Simulation summary

We ran LAK on r2SCAN geometries on an H atom (neighbours Zn at 1.64 Å (which has 3 O), Ga at 1.86 Å (4 O); nearest O at 2.41 and 2.54 Å) at interstitial H (charge -1; as H on metal; nearest metals Zn at 1.6 Å, Ga at 1.9 Å, Ga at 3.0 Å, Ga at 3.1 Å and Ga at 3.2 Å) in amorphous indium gallium zinc oxide with an atomic ratio of In:Ga:Zn = 1:2:1 (remark: such values missed their lab check, which had only other elements; a learned potential made the glass; usually not the lowest form at this charge) and found that its ²H quadrupole coupling constant C_Q is 0.063 MHz and its asymmetry parameter of the nuclear quadrupole interaction is 0.32.

We ran r2SCAN+rVV10 on a Si atom (in SiH2; bonded to 2 H, and to 2 O of the surface) of reacted SiH2Cl2 (split into SiH2 (on O) and 2 × Cl (on Ga)) on clean β-Ga₂O₃(010) surface (coverage 0.73 per nm²) (remark: the surface is metastable, as it has a lower form; other products may be lower) and found that its Si-H bond length (min) is 1.46 Å, its longest Si–H bond is 1.48 Å, its shortest adsorbate–surface Si–O distance is 1.66 Å, its longest Si–O bond length to the surface is 1.70 Å and its perpendicular height above the outermost heavy atom of the adsorbate-free substrate is 1.1 Å.

We ran DFT-r2SCAN on a Zn atom (bonded to 4 O; 3.60 Å from the defect) at an O vacancy (charge 0; the missing O was bonded to 3 In; nearest metals In at 1.6 Å, In at 2.0 Å, In at 2.1 Å, Zn at 3.6 Å and Zn at 3.6 Å) in non-crystalline In-Zn oxide of metal composition In:Zn = 2:1 (remark: such values missed their lab check; a learned potential made the glass; the sign means little, as η is near 1) and found that its ⁶⁷Zn quadrupolar coupling constant C_Q is 11.2 MHz and its asymmetry parameter of the nuclear quadrupole interaction is 0.98.

We ran LDA on r2SCAN+rVV10 geometries on a short-circuited Mo(110)/Hf₀.₅Zr₀.₅O₂(001)/Mo(110) capacitor with a polar Pca2_1 film (8 cation planes thick, ordered alloy, bcc Mo strained to fit the film, abrupt single-domain model, polarization counted from cubic fluorite, with 1/2 H added for each outermost cation at its top interface) (remark: not checked against measurements; such voltages were far off in lab checks, mostly with the wrong sign) and found that its internal bias voltage at zero displacement field (top minus bottom electron barrier height) is 0.15 V.

When Fe(Mg) in rock-salt MgO (charge +2, spin 2, about D4h symmetry) is calculated with PBEsol on HSE06 geometries, the spin population summed over all Fe atoms is 3.21 electrons, the spin population summed over all Mg atoms is 0.05 electrons and the spin population summed over all O atoms is 0.73 electrons.

When the second transition state in the aqueous cleavage of the Si-O bond of Si(OSiH3)3-OH (a cluster model of SiO2) by water (helped by NH4⁺) (3 further explicit waters, etchant at 1 mol/L, associative path; at this point: Si-O breaks and H transfer) is calculated with B3LYP-D4/C-PCM, the Si–O(leaving group) distance is 1.869 Å and the magnitude of the imaginary vibrational frequency is 365 cm⁻¹.

We ran HSE06 on r2SCAN geometries on an In atom (with a share of the trapped electrons; neighbours O at 2.14, 2.15 and 2.20 Å; nearest metal Zn at 2.58 Å; 1.81 Å from the defect) at an O vacancy (charge 0; the missing O was bonded to 2 In and 2 Zn; nearest metals In at 1.8 Å, Zn at 1.8 Å, Zn at 2.5 Å, In at 2.7 Å and Zn at 3.1 Å) in non-crystalline In-Zn oxide of metal composition In:Zn = 1:2 (remark: such values missed their lab check, which had only other elements; a learned potential made the glass) and found that its ¹¹⁵In nuclear quadrupole coupling constant (C_Q) is 431 MHz and its asymmetry parameter of the nuclear quadrupole interaction is 0.45.

We ran r2SCAN with spin–orbit coupling + Boltzmann transport on CaAu2 (Imma) (remark: the same calculation in r2SCAN missed its lab check) and found that its phonon-limited electrical resistivity along a at 295 K is 10.2 uOhm cm, its electron-phonon resistivity at 295 K along [010] is 18.9 uOhm cm, its ρc(295 K), phonon-limited is 12.9 uOhm cm and its direction-averaged phonon-limited resistivity at 295 K is 13.1 uOhm cm.

We ran CCSD(T)//ωB97X-D3(BJ) on electron-attachment-induced CO loss from gas-phase Mo(C₂H₄)(CO)₃ giving Mo(C₂H₄)(CO)₂⁻ (remark: not checked against measurements) and found that its thermochemical reaction threshold ΔE(0 K) is 0.73 eV.

When an O atom (bonded to 4 In; 2.88 Å from the defect) at an O vacancy holding one H (charge +1; as H on metal; the missing O was bonded to 4 In; nearest metals In at 2.2 Å, In at 2.3 Å, In at 2.3 Å, In at 2.4 Å and In at 3.6 Å) in non-crystalline In-Ga oxide of metal composition In:Ga = 3:1 is calculated with HSE06 on r2SCAN geometries (remark: such values missed their lab check; a learned potential made the glass), the ¹⁷O C_Q is 2.02 MHz.

We ran HISS on Tc on Si's site in β-Si3N4 (P63/m) (net spin 2 μB at charge -5 and 1 μB at charge -6) (remark: an unsure charge correction; this method missed its lab check) and found that its E(5-/6-) - E_VBM is 6.32 eV and its E_CBM - E(5-/6-) is 0.30 eV.

When an O atom (of a hydroxyl; neighbours Ga at 1.87 Å (which has 4 O), Ga at 1.88 Å (4 O); H at 1.014 Å; 1.01 Å from the defect) at interstitial H (charge +1; as a hydroxyl; nearest metals Ga at 2.3 Å, Ga at 2.4 Å, Ga at 2.7 Å, Ga at 2.8 Å and In at 2.9 Å) in amorphous In-Ga oxide (In:Ga = 1:1) (1 eV broadening, energy scale calibrated to ZnO's measured peak) is calculated with LAK with a full core hole on r2SCAN geometries (remark: such values missed their lab check; a learned potential made the glass), the O K-edge absorption threshold (taken at a cross-section of 0.25 Mb) is 534.33 eV, the intensity-weighted mean energy of the O K-edge absorption (528–548 eV) is 539.86 eV and the photon energy at the only peak of the oxygen K-edge X-ray absorption spectrum is 539.1 eV.

When a Ti monomer at a close-packed step on W(110) is calculated with transition-state theory on r2SCAN+rVV10 (remark: this method missed its lab check on barriers; the slab's magnetism may be an artefact), the single-path rate of terrace migration by hopping at 25 °C is 6400 s⁻¹, the single-path rate of terrace migration by hopping at 100 °C is 360000 s⁻¹, the single-path rate of terrace migration by hopping at 250 °C is 3.5e+07 s⁻¹ and the single-path rate of terrace migration by hopping at 400 °C is 4.5e+08 s⁻¹.

When As on Ge's site next to N on O's site in rutile GeO2 (P42/mnm) (charge +1, spin 1/2, about Cs symmetry, nucleus: Ge with 5 O at 1.85 to 1.94 Å and 1 N at 1.93 Å, 1.93 Å from the atom with the most spin) is calculated with DFT-HSE06, the e²qQ/h of ⁷³Ge is 31.4 MHz, the nuclear quadrupole coupling asymmetry η is 0.13, the atomic spin population (Voronoi partitioning) is -0.007 electrons, the s-orbital spin population in the atom's PAW sphere is -0.005 electrons, the p-orbital spin population in the atom's PAW sphere is -0.009 electrons and the d-orbital spin population in the atom's PAW sphere is 0.001 electrons.

When the recoil ejection of Hf from the surface of fluorinated monoclinic HfO₂(001) with a bridging-F coverage of 7.6 nm⁻² (kick 25° from the outward normal at a random open azimuth to the Hf atom, which has 4 Hf-O and 2 Hf-F bonds to the surface and lies 1.13 Å below the highest atom, 1.06 nm² cell at 0 K) is calculated with RPBE on r2SCAN geometries (remark: not checked against measurements), the frozen-geometry removal energy E_rem of neutral Hf is 22.88 eV.

We ran transition-state theory on r2SCAN+rVV10 on the reaction O-SnCl3* + H2O → O-SnCl2(OH)* + HCl (co-reactant's ligand exchange; following O-H* + SnCl4 → O-SnCl3* + HCl; the grafted Sn is bonded to one O of the surface) on α-cristobalite SiO₂(101) with a single-silanol density of 4.9 nm⁻² (1.63 nm² cell) (remark: this method missed its lab check on barriers; the products lie above the transition state) and found that its log10(k/s⁻¹) from the adsorbed state at 400 °C is 5.6.

When a Re adatom on bare TaC(100) (unreacted with the surface) is calculated with DFT-PBEsol (remark: the same calculation in r2SCAN+rVV10 missed its lab check), the energy gain on adsorption of an isolated atom, E(slab) + E(free atom) − E(adatom/slab) is 5.07 eV.

We ran DD-r2SCAN + one-dimensional multiphonon theory with HSE06 coupling on Hᵢ in cuprite (Cu₂O) (net spin 0 μB at charge +1 and 1 μB at charge 0, in a metastable form at charge +1) (remark: other routes probably dominate; depends on where the coupling is taken; such values missed their lab check badly, and real capture can be far faster) and found that its hole-capture cross section of the 0 charge state at 300 K, direct multiphonon process is 1.3e-19 cm².

We ran DFT-HSE06 on the N(O)–O(N) pair in Si₂N₂O (Cmc2₁) (charge +1, spin 1/2, about C1 symmetry, nucleus: Si with 4 N at 1.70 to 1.72 Å, 1.7 Å from the atom with the most spin) and found that its atomic spin population (Voronoi partitioning) is -0.001 electrons, its s-orbital spin population in the atom's PAW sphere is -0.003 electrons, its p-orbital spin population in the atom's PAW sphere is -0.009 electrons and its d-orbital spin population in the atom's PAW sphere is 0.005 electrons.

When heavily silicon-doped BAs (F-43m, 2.3×10²¹ dopant atoms/cm³ on 6.25% of the arsenic sites) (periodic array of neutral dopants, at the undoped r2SCAN lattice, no spin-orbit coupling) is calculated with TASK on r2SCAN geometries (remark: not checked against measurements), the impurity potential seen by holes 0.52 eV from EV at a crystal momentum transfer of 0.93 Å⁻¹ (rms matrix element × V_cell) is 62 eV Å³.

When one impact of a neutral 25 eV Ar atom on Si(100)-(2×1), with one OH and one H on each dimer, and every OH on the same side of the row, after 3.4 exchanges per nm² of OH for Cl (incident along the normal, on a line that passes 1.39 Å from Cl 1.9 Å above the top and 1.74 Å from Si 0.1 Å below the top, slab at 0 K) is calculated with r2SCAN molecular dynamics (remark: not checked against measurements; one trajectory, not a mean), the kinetic energy of the scattered Ar is 1.67 eV, the energy ratio E1/E0 of the scattered Ar projectile is 6.7 %, the exit angle of the scattered Ar from the surface normal is 40 deg and the scattering angle of reflected Ar relative to the incident direction is 140 deg.

When the aqueous speciation reaction [Ge(OH)₄] + C₄H₆O₅ = [Ge(C₄H₅O₅)(OH)₃] + H₂O (ligand, in any protonation state: L-malate) is calculated with r2SCAN-D4/SMD//B3LYP-D4 with 12 explicit outer waters (remark: not checked against measurements, and ωB97M-V/SMD's mean absolute error on binding constants is 2.5 log units), the log K value for the reaction at 25 °C is 0.3.

We ran DD-PBE0 on HSE06 geometries on Ca(Y) in cubic Y₂O₃ (Ia3̄) (charge 0, spin 1/2, on the Y site with 6 O at a mean 2.28 Å, about C1 symmetry, nucleus: O with 4 Y at 2.22 to 2.37 Å, 2.99 Å from the atom with the most spin) (remark: a lower, rearranged state exists) and found that its isotropic hyperfine interaction with the oxygen-17 nucleus is -6.20 MHz, its uniaxial hyperfine constant b of the oxygen-17 nucleus (A∥ = a + 2b) is -6.10 MHz, its ¹⁷O CQ is 0.96 MHz and its atomic spin population (Voronoi partitioning) is 0.033 electrons.

We ran LAK on r2SCAN geometries on a Ga atom (bonded to 4 O; 3.79 Å from the defect) at an O vacancy with one H 2.9 Å away (charge -1; as H on metal; the missing O was bonded to 2 In, 1 Ga and 1 Zn; the metals nearest to the vacant site are Ga at 1.4 Å, In at 2.0 Å, In at 2.2 Å, Zn at 2.4 Å and Ga at 3.2 Å) in amorphous In-Ga-Zn oxide (In:Ga:Zn = 3:1:1) (remark: such values missed their lab check; a learned potential made the glass; the structure isn't a minimum in HSE06; it may ionize in a larger cell; metals trap two of the electrons, and in HSE06 such forms are almost never as stable as charge +1) and found that its ⁷¹Ga quadrupole coupling C_Q (eQV_zz/h) is -11.8 MHz.

We ran r2SCAN+rVV10 on TiO₂ in the rutile structure with Zn on 1 of the Ti sites and H on 2 of the interstitial sites in 16 formula units (lowest arrangement found, stress-free, space group P-1, the ideal rutile cell's axes a ≤ b) (remark: not checked against measurements; the rutile cell can't hold a distortion that may lower it; functionals disagree on whether it's polar; undoped rutile TiO2 comes out much too soft; includes local shifts around the defects) and found that its ionic dipole moment per unit volume from formal charges is 0.0 μC/cm².

We ran r2SCAN+rVV10//rev-vdW-DF2 on CF on Ru(0001) with 9.8 preadsorbed O atoms per nm² (1.02 nm² cell) (remark: the same calculation in rev-vdW-DF2 missed its lab check on clean surfaces) and found that its reaction energy to form it from the gases CH₄, HF and H₂ is 1.78 eV and its weakening of adsorption relative to the clean surface (positive if weaker) is 0.66 eV.

We ran ωB97M-V/SMD//B3LYP-D4 with 12 explicit outer waters plus a DLPNO-CCSD(T) correction found without them on the aqueous equilibrium [Ti(H3SiO4)(OH)5]²⁻ + H4SiO4 ⇌ [TiO(H3SiO4)2(OH)2]²⁻ + 2 H2O (ligand, in any protonation state: silicate) (remark: not checked against measurements, and ωB97M-V/SMD's mean absolute error on binding constants is 2.5 log units) and found that its log K value for the reaction at 25 °C is 4.6.

When a Cl atom (bonded to W, and to 2 Rh of the surface; one of 2 alike) of intact adsorbed WCl6 on adsorbate-free Rh (111) facet (coverage 1.01 per nm²) is calculated with r2SCAN on r2SCAN+rVV10 geometries (remark: at best metastable, as a reacted form is lower), the ground-state partial charge on Cl from Bader analysis is -0.42 e, the QTAIM charge of Cl in the presence of the core hole, including the hole's charge is -0.04 e and the change in adsorbate Bader electron population from the ground state to the core-hole state (overestimates electron transfer) is 0.75.

We ran r2SCAN on HSE06 geometries on Nb on Zr's site next to Sc on Zr's site in monoclinic ZrO2 (P21/c) (charge -1, spin 1/2, about C1 symmetry, nucleus: Nb with 7 O at 1.96 to 2.31 Å, part of the defect and with the most spin) (remark: transition-metal guests' couplings missed their lab check; much of the isotropic part may be the PAW potential's error; the PAW potential put a test molecule's isotropic part far off; the orbital term is left out, and may be large; in a test radical the isotropic part was over 25% off the all-electron value) and found that its A_iso(⁹³Nb) is -261 MHz.

When Sn migration by the vacancy mechanism in OsAl (Pm-3m) (on Os's site, paired with a vacancy of Os) is calculated with PBEsol on r2SCAN geometries (remark: not checked against measurements; an upper bound; activation energies built on it missed their lab check), the activation energy for migration in three dimensions is 3.19 eV and the highest saddle-point energy for solute jumps, relative to the most stable solute–vacancy pair is 1.57 eV.

We ran HSE06 ΔSCF on r2SCAN geometries on the Li(Al)–S(N) pair in 2H-AlN (charge -1, atom: S with 1 Li at 2.18 Å and 3 Al at 2.18 to 2.21 Å, part of the defect) (remark: such values missed their lab check, which had only other elements) and found that its S 2p BE shift referenced to the sulfur-on-nitrogen defect with charge +1 is -1.63 eV.

When Mo(Al) in α-Al₂O₃ (charge +1, spin 1, about C1 symmetry, nucleus: Al with 6 O at 1.83 to 1.99 Å, 3.54 Å from the atom with the most spin, mean of 2 alike) is calculated with DD-PBE0 on HSE06 geometries (remark: the isotropic part lacks core polarization), the ²⁷Al isotropic hyperfine coupling constant is 5.64 MHz and the ²⁷Al anisotropic hyperfine constant b (A∥ = a + 2b) is 0.80 MHz.